Computed values

gas-phase reaction Ni(MeCp)2 + HF → Ni(MeCp)F + MeCpH / PBE0-D3(BJ) (remark: not checked against measurements) / reaction enthalpy at 298 K: 57.3 kJ/mol / reaction entropy at 298 K and 1 bar: 43 J/(mol K)
MoO2Br2 + H2 → Mo(OH)2Br2 (addition, gas phase) / CCSD(T)//ωB97X-D3(BJ) (remark: not checked against measurements) / reaction enthalpy at 298 K: 46.1 kJ/mol
gas-phase reaction WHBr5 → WBr4 + HBr / r²SCAN-D4//PBE0-D3(BJ) (remark: not checked against measurements) / reaction enthalpy at 298 K: 0.5 kJ/mol
gas-phase addition MoO2(acac)2 + NH3 → MoO(acac)2(NH2)(OH), acac: acetylacetonate / PW6B95-D3(BJ)//ωB97X-D3(BJ) (remark: not checked against measurements) / reaction enthalpy at 298 K: 64.9 kJ/mol
gas-phase reaction Hf(NMe2)4 + H2O → Hf(NMe2)3(OH) + HNMe2 / PBE0-D3(BJ) (remark: not checked against measurements) / reaction enthalpy at 298 K: -56.0 kJ/mol / reaction entropy at 298 K and 1 bar: 36 J/(mol K)
formation of TaBr4 and CH3Br from TaBr5 and CH3 via gas-phase abstraction / r²SCAN-D4//ωB97X-D3(BJ) (remark: the same calculation in ωB97M-V missed its lab check on transition metals' reaction enthalpies; strong spin-orbit coupling is left out) / reaction enthalpy at 298 K: 3.4 kJ/mol
the gas-phase reaction AlMe2(NHEt) → AlMe2(NH2) + C2H4 / ωB97M-V//PBE0-D3(BJ) (remark: not checked against measurements) / reaction enthalpy at 298 K: 61.7 kJ/mol / Gibbs energy of reaction at 298 K and 1 bar: 18 kJ/mol / Gibbs energy of reaction at 500 K and 1 bar: -13 kJ/mol / Gibbs energy of reaction at 700 K and 1 bar: -45 kJ/mol
the gas-phase reaction AlI → Al + I / optB88-vdW//PBE0-D3(BJ) (remark: not checked against measurements) / reaction enthalpy at 298 K: 350.0 kJ/mol
gas-phase ligand-exchange reaction TiI4 + SiCl4 → TiClI3 + SiCl3I / PBE0-D3(BJ)//ωB97X-D3(BJ) (remark: not checked against measurements) / reaction enthalpy at 298 K: 9.0 kJ/mol
gas-phase ligand-exchange reaction Al(C2H5)3 + AlH3 → AlH(C2H5)2 + AlH2(C2H5) / ωB97M-V//ωB97X-D3(BJ) (remark: not checked against measurements) / reaction enthalpy at 298 K: 0.2 kJ/mol / Gibbs energy of reaction at 100 °C and 1 bar: -13.0 kJ/mol / Gibbs energy of reaction at 200 °C and 1 bar: -17.1 kJ/mol / Gibbs energy of reaction at 300 °C and 1 bar: -21.2 kJ/mol / Gibbs energy of reaction at 400 °C and 1 bar: -25.4 kJ/mol
WOF4 + SiH4 → WO(SiH3)F3 + HF (silylation, gas phase) / r²SCAN-D4//ωB97X-D3(BJ) (remark: not checked against measurements) / reaction enthalpy at 298 K: 141.3 kJ/mol
gas-phase reaction GaH2(iPr) → GaH + C3H8 / r²SCAN-D4//PBE0-D3(BJ) (remark: not checked against measurements) / reaction enthalpy at 298 K: 49.2 kJ/mol
abstraction reaction SiH(CH3)3 + H → SiH(CH2)(CH3)2 + H2 in the gas phase / ωB97M-V//ωB97X-D3(BJ) / reaction enthalpy at 298 K: -7.0 kJ/mol / Gibbs energy of reaction at 100 °C and 1 bar: -19.7 kJ/mol / Gibbs energy of reaction at 200 °C and 1 bar: -23.1 kJ/mol / Gibbs energy of reaction at 300 °C and 1 bar: -26.5 kJ/mol / Gibbs energy of reaction at 400 °C and 1 bar: -30.0 kJ/mol
the gas-phase reaction TaCl4 → TaCl3 + Cl / PBE0-D3(BJ) (remark: a ground state's spin is unsure) / reaction enthalpy at 298 K: 430.7 kJ/mol / reaction entropy at 298 K and 1 bar: 125 J/(mol K)
ligand-exchange reaction RuOF4 + SiH3N(CH3)2 → RuO(N(CH3)2)F3 + SiH3F in the gas phase / PBE0-D3(BJ)//ωB97X-D3(BJ) (remark: not checked against measurements) / reaction enthalpy at 298 K: -184.4 kJ/mol
gas-phase reaction SiI4 + H2S → SiI3(SH) + HI / CCSD(T)//PBE0-D3(BJ) (remark: not checked against measurements) / reaction enthalpy at 298 K: 18.0 kJ/mol